Computed values

transition state of the gas-phase protolysis WO2Cl2 + CH3CH(CH3)OH → WO2(CH3CH(CH3)O)Cl + HCl, on the singlet surface / ωB97X-D3(BJ) / unsigned imaginary frequency νi: 670 cm^-1 / sum of Hirshfeld charges on the atoms of the first reactant: -0.14 e
additional B atom in a-Ru50Ta50, in one cell, at the highest saddle of the easiest endless path, with nearby atoms Ru 1.97, Ru 2.00, Ru 2.00, Ta 2.25, Ru 2.51 Å away, without zero-point energy / r2SCAN meta-GGA (remark: not checked against measurements; a learned potential made the glass) / effective permeation barrier per atom, relative to α-rhombohedral B: 0.96 eV / energy barrier to diffusion E_diff: 2.35 eV
Mg3CdTe4 (P-43m), interstitial Ta, an ordered alloy / r2SCAN+rVV10 with HSE06 band edges (remark: a lower state may be missing; spin-orbit coupling matters here, and is left out; less sure for a partly filled d or f shell; a charge may not be stable; an unsure finite-size correction; the host's gap may be too narrow) / (3+/2+) level relative to the valence band maximum: 0.20 eV / (3+/2+) level's depth below the conduction band minimum: 2.55 eV
gaseous PbH, name: lead monohydride / binary-encounter-Bethe (BEB) theory on G0W0 levels//ωB97X-D3(BJ) (remark: this method missed its lab check; too low, as an outer core shell is left out) / peak electron-impact total ionization cross section (TICS): 6.04 Å²